First-principles data

MoNi (space group P-6m2) by PET-OMat-S (machine-learned potential) -> formation energy from the elements 0.15 eV/atom
PtFe2 (space group P-3m1, no. 164) by SevenNet-l3i5 (machine-learned potential) -> formation energy from the elements 0.13 eV/atom
Zr2TaNb2N5 (space group Imm2, no. 44) by r2SCAN meta-GGA -> formation energy from the elements -1.46 eV/atom
cubic Laves phase HfZn2 by DFT (PBEsol) -> formation energy from the elements -0.24 eV/atom
In3GaAlSb5 (space group Cm, no. 8) by LAK (remark: doubtful: it includes the strain energy of another functional's geometry) -> formation energy from the elements -0.29 eV/atom
Nb2SSe3, freestanding sheet by DFT (PBE) -> formation energy from the elements -0.91 eV/atom
Sc3InGaN5 (space group R3m, no. 160) by DFT (PBEsol) (remark: doubtful: it includes the strain energy of another functional's geometry) -> formation energy from the elements -1.45 eV/atom
La5Co3Ga2 (space group I2_13, no. 199) by DFT (PBE) -> formation energy from the elements -0.32 eV/atom
GeSn4S2Te3 (space group I4mm, no. 107) by r2SCAN meta-GGA -> formation energy from the elements -0.22 eV/atom
Pb2Pd3Ge (space group R-3m, no. 166) by PET-MAD-S 1.6 (machine-learned potential) -> formation energy from the elements -0.26 eV/atom
HgS (space group P63/mmc) by r2SCAN meta-GGA (remark: doubtful) -> formation energy from the elements 0.04 eV/atom [expt.: HgS (cinnabar, P3121): formation enthalpy = -13.9 kcal/mol (298 K)]
Mg2CdZnO4 (space group P4/mmm, no. 123) by DFT (PBEsol) -> formation energy from the elements -1.89 eV/atom
BaSrHf2O6 (space group Amm2, no. 38) by DFT (PBEsol) -> formation energy from the elements -3.50 eV/atom
RuRh (space group C2/m, no. 12) by DFT-LDA (remark: doubtful: it includes the strain energy of another functional's geometry) -> formation energy from the elements 0.08 eV/atom
LiSr2CoN2 (space group P4_2/mnm, no. 136), FM ordering by DFT-LDA (remark: doubtful: it includes the strain energy of another functional's geometry) -> formation energy from the elements -0.89 eV/atom
TiMoCN (space group R3m) by r2SCAN+SOC (remark: doubtful: it includes the strain energy of another functional's geometry) -> formation energy from the elements -0.86 eV/atom
BaSrHfTiO6 (space group F-43m, no. 216) by WC -> formation energy from the elements -3.34 eV/atom
LaBi2FeO6 (space group R3, no. 146) by DFT-LDA (remark: doubtful: it includes the strain energy of another functional's geometry) -> formation energy from the elements -1.80 eV/atom
Fe3Co2Pd (space group P-3m1, no. 164) by DFT (PBEsol) -> formation energy from the elements 0.07 eV/atom
WRuIrCo (space group Pmmm, no. 47) by MACE-MPA-0 (machine-learned potential) -> formation energy from the elements -0.13 eV/atom
A15 Nb3Ga (space group Pm-3n, no. 223) by r2SCAN+rVV10 (remark: doubtful: it includes the strain energy of another functional's geometry) -> formation energy from the elements -0.23 eV/atom
V3CrO8 (space group Immm) by r2SCAN meta-GGA (remark: doubtful: it includes the strain energy of another functional's geometry) -> formation energy from the elements -2.58 eV/atom
InAlSn4C2 (space group P-6m2, no. 187) by DFT (PBEsol) -> formation energy from the elements 0.64 eV/atom
InGaSSe (space group P-6m2, no. 187) by r2SCAN+D4 -> formation energy from the elements -0.69 eV/atom